Ta2AlC MAX phase, neutral point defect V_Al | r2SCAN meta-GGA | change in net magnetic moment per vacancy: 0.00 μB
monoclinic InGa2Te3 [C2/m] | HSE06 hybrid DFT | HSE06 band gap of the free-standing monolayer: 1.97 eV